Q: What does GGA-PBEsol give for ZnB2CSi (Pmn21) (+1.2% uniaxial strain along [100])?
A: The volume per atom is 13 A^3/atom.

Task: estimate the GGA-PBEsol result for tetragonal TiRuIrAl (P4mm, #99) (+1.5% uniaxial strain parallel to [001]).
Answer: theoretical bandgap energy 0.0 eV

Q: What does r2SCAN meta-GGA give for BiFe2SbO6 (Cm)?
A: The net magnetization is 1.0 μB/atom.

Task: estimate the DFT-LDA result for wurtzite AlAs.
Answer: isotropic aggregate V_S 3.311 km/s and Debye temperature derived from elastic moduli 389.4 K
Experimentally, AlAs (sphalerite, F-43m) has a Debye temperature of 400 K.

Q: What does GGA-PBEsol give for monoclinic HfTi₂IrSi₄ (Pm, #6) (under biaxial strain of +3% in the (001) plane, other dimensions fixed) (remark: doubtful)?
A: The energy relative to the unstrained structure is 29.91 meV atom⁻¹.

Q: What does PET-OMat-S (machine-learned potential) give for Ag2CuClBr2 (P3m1)?
A: The wavenumber of the lowest-lying optical phonon at the Brillouin zone centre (negative if imaginary) is -53.86 cm⁻¹.

Q: What does GGA-PBEsol give for hexagonal WMoRu₆ (P6̄m2, #187)?
A: The average DOS within approximately ±0.2 eV of the Fermi level is 1.007 states/eV per atom.

Task: estimate the GGA-PBE result for monoclinic ZrTi₃O₈ (P2, #3) (remark: doubtful).
Answer: formation enthalpy -3.1 eV per atom